rhombohedral MoBi<sub>6</sub>O<sub>12</sub> [R-3, #148], temperature: 900, bands: hse06, doping: 19
functional: Boltzmann transport at a constant relaxation time (r²SCAN's bands fitted to HSE06's, with spin-orbit coupling)
Seebeck coefficient with 10¹⁹ electrons per cm³ at 900 K from the bands alone: -541 μV/K
conductivity mass with 10¹⁹ electrons per cm³ at 900 K: 1.87 mₑ
complexity factor with 10¹⁹ electrons per cm³ at 900 K: 1.3
peak power factor with electrons at 900 K for 10 fs: 34.0 μW/(cm K²)
peak power factor with electrons at 900 K for 10 fs along the best axis: 42.2 μW/(cm K²)
ratio of the best axis's peak power factor with electrons at 900 K to the worst axis's at that doping: 2.2

rhombohedral Pb<sub>2</sub>SeS [R-3m, #166], temperature: 900, bands: hse06, doping: 19
functional: Boltzmann transport at a constant relaxation time (r²SCAN's bands fitted to HSE06's, with spin-orbit coupling)
Seebeck coefficient with 10¹⁹ electrons per cm³ at 900 K from the bands alone: -202 μV/K
conductivity mass with 10¹⁹ electrons per cm³ at 900 K: 0.15 mₑ
complexity factor with 10¹⁹ electrons per cm³ at 900 K: 3.0
peak power factor with electrons at 900 K for 10 fs: 36.1 μW/(cm K²)
peak power factor with electrons at 900 K for 10 fs along the best axis: 36.3 μW/(cm K²)
ratio of the best axis's peak power factor with electrons at 900 K to the worst axis's at that doping: 1.0

orthorhombic ZnLa<sub>2</sub>O<sub>4</sub> [Pnma, #62], temperature: 900, bands: hse06, doping: 19
functional: Boltzmann transport at a constant relaxation time (r²SCAN's bands fitted to HSE06's, with spin-orbit coupling)
Seebeck coefficient with 10¹⁹ electrons per cm³ at 900 K from the bands alone: -369 μV/K
conductivity mass with 10¹⁹ electrons per cm³ at 900 K: 0.68 mₑ
complexity factor with 10¹⁹ electrons per cm³ at 900 K: 0.8
peak power factor with electrons at 900 K for 10 fs: 13.5 μW/(cm K²)
peak power factor with electrons at 900 K for 10 fs along the best axis: 14.2 μW/(cm K²)
ratio of the best axis's peak power factor with electrons at 900 K to the worst axis's at that doping: 1.1

monoclinic Al<sub>2</sub>Cu<sub>2</sub>SeS<sub>3</sub> [C2, #5], temperature: 900, bands: hse06, doping: 19
functional: Boltzmann transport at a constant relaxation time (r²SCAN's bands fitted to HSE06's, with spin-orbit coupling)
Seebeck coefficient with 10¹⁹ electrons per cm³ at 900 K from the bands alone: -352 μV/K
conductivity mass with 10¹⁹ electrons per cm³ at 900 K: 0.37 mₑ
complexity factor with 10¹⁹ electrons per cm³ at 900 K: 1.6
peak power factor with electrons at 900 K for 10 fs: 38.8 μW/(cm K²)
peak power factor with electrons at 900 K for 10 fs along the best axis: 42.7 μW/(cm K²)
ratio of the best axis's peak power factor with electrons at 900 K to the worst axis's at that doping: 1.2

monoclinic Sc<sub>3</sub>BiS<sub>6</sub> [P2<sub>1</sub>/m, #11], temperature: 900, bands: hse06, doping: 19
functional: Boltzmann transport at a constant relaxation time (r²SCAN's bands fitted to HSE06's, without spin-orbit coupling)
Seebeck coefficient with 10¹⁹ electrons per cm³ at 900 K from the bands alone: -496 μV/K
conductivity mass with 10¹⁹ electrons per cm³ at 900 K: 1.43 mₑ
complexity factor with 10¹⁹ electrons per cm³ at 900 K: 1.2
peak power factor with electrons at 900 K for 10 fs: 28.7 μW/(cm K²)
peak power factor with electrons at 900 K for 10 fs along the best axis: 51.8 μW/(cm K²)
ratio of the best axis's peak power factor with electrons at 900 K to the worst axis's at that doping: 3.3

triclinic Mo<sub>2</sub>Bi<sub>3</sub>SbO<sub>12</sub> [P1, #1], temperature: 900, doping: 19
functional: a constant relaxation time in r²SCAN with spin-orbit coupling
Seebeck coefficient with 10¹⁹ electrons per cm³ at 900 K from the bands alone: -522 μV/K
Seebeck coefficient with 10¹⁹ holes per cm³ at 900 K from the bands alone: 550 μV/K

Cd4BeTe5 [I-4], temperature: 900, bands: hse06, doping: 19
functional: Boltzmann transport at a constant relaxation time (r²SCAN's bands fitted to HSE06's, with spin-orbit coupling)
Seebeck coefficient with 10¹⁹ electrons per cm³ at 900 K from the bands alone: -190 μV/K
conductivity mass with 10¹⁹ electrons per cm³ at 900 K: 0.16 mₑ
complexity factor with 10¹⁹ electrons per cm³ at 900 K: 0.8
peak power factor with electrons at 900 K for 10 fs: 6.7 μW/(cm K²)
peak power factor with electrons at 900 K for 10 fs along the best axis: 6.8 μW/(cm K²)
ratio of the best axis's peak power factor with electrons at 900 K to the worst axis's at that doping: 1.0

orthorhombic Zn<sub>5</sub>Te<sub>4</sub>S [Imm2, #44], temperature: 900, bands: hse06, doping: 19
functional: Boltzmann transport at a constant relaxation time (r²SCAN's bands fitted to HSE06's, with spin-orbit coupling)
Seebeck coefficient with 10¹⁹ electrons per cm³ at 900 K from the bands alone: -223 μV/K
conductivity mass with 10¹⁹ electrons per cm³ at 900 K: 0.22 mₑ
complexity factor with 10¹⁹ electrons per cm³ at 900 K: 0.8
peak power factor with electrons at 900 K for 10 fs: 11.3 μW/(cm K²)
peak power factor with electrons at 900 K for 10 fs along the best axis: 53.5 μW/(cm K²)
ratio of the best axis's peak power factor with electrons at 900 K to the worst axis's at that doping: 53.4

tetragonal Cd<sub>5</sub>OS<sub>4</sub> [I-4m2, #119], temperature: 900, bands: hse06, doping: 19
functional: Boltzmann transport at a constant relaxation time (r²SCAN's bands fitted to HSE06's, with spin-orbit coupling)
Seebeck coefficient with 10¹⁹ electrons per cm³ at 900 K from the bands alone: -224 μV/K
conductivity mass with 10¹⁹ electrons per cm³ at 900 K: 0.22 mₑ
complexity factor with 10¹⁹ electrons per cm³ at 900 K: 0.8
peak power factor with electrons at 900 K for 10 fs: 7.7 μW/(cm K²)
peak power factor with electrons at 900 K for 10 fs along the best axis: 7.8 μW/(cm K²)
ratio of the best axis's peak power factor with electrons at 900 K to the worst axis's at that doping: 1.1